Calculated properties

[HSE06 hybrid DFT] Y3Pt2Ni (P21/m), neutral Y vacancy (next to 2 Ni and 5 Pt), 24-atom cell, from the pure elements (remark: doubtful: it includes the strain energy of another functional's geometry): formation enthalpy = 3.8 eV
[HSE06 hybrid DFT] Cs2TeCl4Br2 (I4/mmm), (101) surface, 12.2 Å film: average nearest-neighbor distance ⟨dNN⟩ = 2.837 Å, extent of the slab's atomic coordinates along the surface normal = 9.650 Å, minimum nearest-neighbour distance = 2.529 Å
[r2SCAN meta-GGA] SnY₈Sb₃Te₄ (R3̄m), neutral antimony-site vacancy, 32 atoms per supercell: DOS near EF (about ±0.4 eV) = 0.398 states/eV per atom
[HSE06 hybrid DFT] Rh₃MnHf₄ (P4/mmm), platinum replacing rhodium (next to 8 Hf and 6 Rh), 1 of 12 replaced: DOS near EF (about ±0.4 eV) = 0.523 states/eV per atom
[DFT-LDA] Ga₄PSb₃ (R3m), magnesium replacing gallium (site 1 of 4), 1 of 16 replaced: DOS near EF (about ±0.4 eV) = 0.141 states/eV per atom
[EAM (force field)] AlCuPt (F4̄3m): frequency of the lowest Γ-point optical mode (negative values denote imaginary frequencies) = 181.9 1/cm
[HISS+SOC] Sb₄S₂SeTe₃ (Cm), sheet, 3L: calculated energy gap = 0.0 eV
[DFT (PBEsol)] CoMnTiGe (F4̄3m): formation energy from the elements = -0.5 eV per atom
[r2SCAN meta-GGA] Zn₂ZrHf (P4/mmm), sodium replacing zirconium, 1 of 8 replaced: calculated energy gap between occupied and unoccupied states = 0.000 eV
[rev-vdW-DF2] GaTi₄C₂Se (P6̄m2), niobium replacing titanium (site 2 of 2), 1 of 16 replaced: DOS near EF (about ±0.4 eV) = 0.345 states/eV per atom
[DFT (PBEsol)] PbHfSr₂O₆ (P2₁/c), nitrogen replacing oxygen (site 2 of 3), 1 of 24 replaced: calculated energy gap between occupied and unoccupied states = 0.363 eV
[PET-OMat-S (machine-learned potential)] GaCoMo (F4̄3m), iridium replacing cobalt, 1 of 8 replaced: substitutional energy = -0.1 eV